α-cristobalite SiO₂(101) with 4.9 single Si-OH groups per nm², reaction Hf-O-H* + SiCl4 → Hf-O-SiCl3* + HCl (next cycle's ligand exchange; following O-H* + HfCl4 → O-HfCl3* + HCl and then O-HfCl3* + H2O → O-HfCl2(OH)* + HCl and then O-HfCl2(OH)* + H2O → O-HfCl(OH)2* + HCl and then O-HfCl(OH)2* + H2O → O-Hf(OH)3* + HCl; the grafted Hf is bonded to one O and one OH of the surface), surface supercell of 1.63 nm²
functional: transition-state theory on RPBE//r2SCAN+rVV10
remark: r2SCAN+rVV10 missed its lab check on barriers
log10 k (s⁻¹) for barrier crossing starting from an intermediate, 300 °C: 7.1
log10 k (s⁻¹) for barrier crossing starting from an intermediate, 400 °C: 7.9

β-Ga₂O₃ (space group C2/m), As substituting for Ga, charge-neutral, on the Ga(oct) sublattice
functional: PBEsol
shortest As–O distance around As (×2): 1.98 Å
k_stretch(As–O) for the 2 nearest O atoms: 4.1 eV/Å²
d(As–O) for the 3rd nearest O atom: 2.04 Å
As–O stretching force constant for the 3rd nearest O atom: 2.1 eV/Å²
distance between As and its 4th closest O neighbour: 2.16 Å
bond-stretching force constant k between As and its 4th closest O atom: 0.8 eV/Å²